First-principles data

When the initial uptake of Mo(CO)6 with no inhibitor on bare Pt(111) surface relative to amorphous SiO₂ with 4.1 OH nm⁻² (partial pressure of the precursor: 10 Pa) is calculated with transition-state theory on r²SCAN+rVV10 (no better than guessing on published processes) (remark: this method missed its lab check on sticking probabilities; first steps on ideal surfaces, not a film's selectivity; one patch of a glass that a learned potential made; the slab has a lower form; this approach missed its lab check on selectivity; uptake on Pt(111) may be too high), the log10 of the Pt(111)/SiO₂ uptake rate ratio at 150 °C is 9.9, the log10 of the Pt(111)/SiO₂ uptake rate ratio at 250 °C is 8.8 and the log10 of the Pt(111)/SiO₂ uptake rate ratio at 350 °C is 8.1.